## TiRu3RhAl3 (space group Amm2)
rSCAN results
remark: doubtful: it includes the strain energy of another functional's geometry
formation enthalpy: -0.9 eV per atom